First-principles data

According to DFT-HSE06, Li on Ge's site in Li2CaGeO4 in I-42m has a (2+/3+) triple donor level above the valence band of 0.72 eV, a (2+/3+) triple donor level below the conduction band of 5.45 eV, an acceptor ionization energy (1-/0) of 1.73 eV, a (1-/0) acceptor level below the conduction band of 4.44 eV, a (3-/1-) transition level above the valence band of 3.16 eV and a (3-/1-) transition level below the conduction band of 3.02 eV.

According to PBE0, a Mg–vacancy defect pair (Mg_Al–Vac_Al) in sapphire (alumina) (remark: Mg_Al–v_Al(-4) may not be converged; Mg_Al–v_Al can rearrange into a lower defect) has a (4-/3-) transition level above the valence band of 3.11 eV.

At the DFT-HSE06 level, a Bi antisite on the Tl site (Bi_Tl) in thallium bismuth sulfide in R-3m, rhombohedral shows a (1+/2+) double donor level above the valence band of 0.83 eV, a (1+/2+) double donor level below the conduction band of 0.00 eV, a (0/1+) donor level above the valence band of 0.83 eV and a donor ionization energy (0/1+) of 0.00 eV.

At the r²SCAN with HSE06 band edges level, interstitial S (S_i) in Tl3BS3 in P2_1/m, monoclinic (remark: further charges may be stable) shows a (2-/0) transition level above the valence band of 1.09 eV and a (2-/0) transition level below the conduction band of 0.66 eV.

At the DD-RSH-CAM level, N substituting for O (N_O) in SrLaInO4 in Pca2_1, orthorhombic (site 4a at 0.03 0.95 0.69) (remark: further charges may be stable) shows a (0/3+) transition level above the valence band of 1.96 eV, a (0/3+) transition level below the conduction band of 3.55 eV, an acceptor ionization energy (1-/0) of 2.83 eV and a (1-/0) acceptor level below the conduction band of 2.68 eV.

According to r²SCAN with HSE06 band edges, a B vacancy defect (Vac_B) in CaB2C2 in I4/mcm, tetragonal (remark: further charges may be stable) has a (1+/3+) transition level above the valence band of 0.49 eV, a (1+/3+) transition level below the conduction band of 0.50 eV, a (0/1+) donor level above the valence band of 0.97 eV and a donor ionization energy (0/1+) of 0.03 eV.

According to DD-RSH-CAM, Te vacancy in MgGeTeO6 in P-31c (remark: further charges may be stable) has a (0/3+) transition level above the valence band of 3.15 eV, a (0/3+) transition level below the conduction band of 3.44 eV, an acceptor ionization energy (1-/0) of 4.09 eV, a (1-/0) acceptor level below the conduction band of 2.50 eV, a (2-/1-) double acceptor level above the valence band of 4.67 eV and a (2-/1-) double acceptor level below the conduction band of 1.91 eV.

According to DFT-HSE06, Cl substituting for O (Cl_O) in lithium orthoniobate in P2/c, monoclinic (site 4g at 0.26 0.14 0.02) (remark: further charges may be stable) has a (1-/1+) transition level above the valence band of 4.12 eV and a (1-/1+) transition level below the conduction band of 1.36 eV.

At the r²SCAN with HSE06 band edges level, Au on Zr's site in ZrO2 in Pca21 shows a (0/1+) donor level above the valence band of 1.41 eV, a donor ionization energy (0/1+) of 4.09 eV, an acceptor ionization energy (1-/0) of 1.59 eV, a (1-/0) acceptor level below the conduction band of 3.91 eV, a (2-/1-) double acceptor level above the valence band of 2.98 eV and a (2-/1-) double acceptor level below the conduction band of 2.51 eV.

At the DD-RSH-CAM level, Zr on Sc's site in MgSc2S4 in Fd-3m (remark: further charges may be stable) shows a (0/1+) donor level above the valence band of 2.70 eV and a donor ionization energy (0/1+) of 0.54 eV.

At the DFT-HSE06 level, S substituting for P (S_P) in Cd2GeP4 in Pnma, orthorhombic (site 4c at 0.1 0.25 0.96) shows a (0/1+) donor level above the valence band of 1.24 eV and a donor ionization energy (0/1+) of 0.02 eV.

At the DFT-r2SCAN level, a W–vacancy defect pair (W_Hf–Vac_O) in baddeleyite-type hafnium oxide shows a (3+/4+) transition level above the valence band of 1.60 eV, a (2+/3+) triple donor level above the valence band of 2.41 eV, a (1+/2+) double donor level above the valence band of 2.50 eV, a (0/1+) donor level above the valence band of 3.04 eV, an acceptor ionization energy (1-/0) of 3.85 eV and a (2-/1-) double acceptor level above the valence band of 4.00 eV.

According to r²SCAN+rVV10 with HSE06 band edges, Li on Hg's site in Cu2HgSiTe3Se in Cm has an acceptor ionization energy (1-/0) of 0.02 eV and a (1-/0) acceptor level below the conduction band of 0.68 eV.

According to DFT-HSE06, W substituting for Nb (W_Nb) in barium zinc niobate in P-3m1, trigonal (remark: further charges may be stable) has a (0/1+) donor level above the valence band of 3.74 eV and a donor ionization energy (0/1+) of 0.61 eV.

At the r²SCAN with HSE06 band edges level, Ga substituting for Ge (Ga_Ge) in alpha-PbO2-type germanium dioxide (remark: further charges may be stable) shows an acceptor ionization energy (1-/0) of 1.21 eV and a (1-/0) acceptor level below the conduction band of 2.77 eV.

According to r²SCAN+rVV10 with HSE06 band edges, a Te vacancy defect (Vac_Te) in Cu2Al2Te3Se in C2, monoclinic (site 2a at 0 0.74 0) (remark: further charges may be stable) has a (0/2+) transition level above the valence band of 0.34 eV, a (0/2+) transition level below the conduction band of 1.70 eV, a (2-/0) transition level above the valence band of 1.16 eV and a (2-/0) transition level below the conduction band of 0.88 eV.

At the DD-RSH-CAM level, an O vacancy defect (Vac_O) in tricalcium phosphate in R-3m, rhombohedral (site 18h at 0.16 0.84 0.57) (remark: further charges may be stable) shows a (0/2+) transition level above the valence band of 5.06 eV and a (0/2+) transition level below the conduction band of 4.48 eV.

At the r²SCAN+rVV10 with HSE06 band edges level, C substituting for Sb (C_Sb) in Ga4GeSb2Te in I-42m, tetragonal shows an acceptor ionization energy (1-/0) of 0.01 eV and a (1-/0) acceptor level below the conduction band of 0.90 eV.

At the r²SCAN with HSE06 band edges level, F substituting for S (F_S) in Cu2Al2SeS3 in C2, monoclinic (site 4c at 0.25 0.27 0.74) shows a (1-/1+) transition level above the valence band of 2.07 eV and a (1-/1+) transition level below the conduction band of 0.78 eV.

According to DD-RSH-CAM, an O vacancy defect (Vac_O) in Sr2MgTeO6 in C2/m, monoclinic (site 8j at 0.02 0.26 0.28) (remark: further charges may be stable) has a (1+/2+) double donor level above the valence band of 3.30 eV, a (1+/2+) double donor level below the conduction band of 3.08 eV, a (0/1+) donor level above the valence band of 3.42 eV and a donor ionization energy (0/1+) of 2.97 eV.

According to DFT-HSE06, C substituting for P (C_P) in α-zinc diphosphide (site 8b at 0.01 0.02 0.37) has an acceptor ionization energy (1-/0) of 0.45 eV and a (1-/0) acceptor level below the conduction band of 1.70 eV.

According to DFT-HSE06, an interstitial H atom (H_i) in YAlF6 in Fm-3m, cubic has a (1-/1+) transition level above the valence band of 6.43 eV and a (1-/1+) transition level below the conduction band of 3.14 eV.

At the r²SCAN with HSE06 band edges level, an interstitial H atom (H_i) in Cs2LiAl3F12 in R-3m, rhombohedral shows a (1-/1+) transition level above the valence band of 6.69 eV and a (1-/1+) transition level below the conduction band of 2.93 eV.

At the r²SCAN with HSE06 band edges level, P substituting for Si (P_Si) in Cu2BeSiSe4 in I-42m, tetragonal shows a (0/1+) donor level above the valence band of 0.62 eV, a donor ionization energy (0/1+) of 1.08 eV, an acceptor ionization energy (1-/0) of 0.97 eV and a (1-/0) acceptor level below the conduction band of 0.73 eV.

At the r²SCAN+rVV10 with HSE06 band edges level, F substituting for Se (F_Se) in CdZnSe2 in P-4m2, tetragonal shows a (1-/1+) transition level above the valence band of 1.39 eV and a (1-/1+) transition level below the conduction band of 0.46 eV.

According to DFT-HSE06, a Te vacancy defect (Vac_Te) in BaSrAg2Te2F2 in P4mm, tetragonal (site 1a at 0 0 0.81) (remark: further charges may be stable) has a (0/2+) transition level above the valence band of 0.65 eV, a (0/2+) transition level below the conduction band of 1.63 eV, an acceptor ionization energy (1-/0) of 2.05 eV and a (1-/0) acceptor level below the conduction band of 0.23 eV.

According to DD-RSH-CAM, a vanadium antisite on the Mg site in columbite-type magnesium metavanadate has a (2-/1-) double acceptor level above the valence band of 3.06 eV and a (2-/1-) double acceptor level below the conduction band of 1.43 eV.

According to DFT-HSE06, Li on Mg's site in MgSO4 in Cmcm (remark: further charges may be stable) has an acceptor ionization energy (1-/0) of 0.72 eV and a (1-/0) acceptor level below the conduction band of 7.07 eV.

According to r²SCAN with HSE06 band edges, a S vacancy defect (Vac_S) in CdGa4As4S in R3m, rhombohedral has an acceptor ionization energy (1-/0) of 1.09 eV and a (1-/0) acceptor level below the conduction band of 0.15 eV.

According to DFT-r2SCAN, a Cu–N defect pair (Cu_Ga–N_As) in gallium arsenide has a (2-/1-) double acceptor level above the valence band of 0.39 eV.

According to r²SCAN+rVV10 with HSE06 band edges, F substituting for Se (F_Se) in In2TeSe2 in I4_1md, tetragonal has a (1-/1+) transition level above the valence band of 1.29 eV and a (1-/1+) transition level below the conduction band of 0.91 eV.

At the DD-RSH-CAM level, Si on Ga's site in Ga7AlAs8 in F-43m (site 4a at 0 0 0) (remark: further charges may be stable) shows a (0/1+) donor level above the valence band of 1.64 eV and a donor ionization energy (0/1+) of 0.00 eV.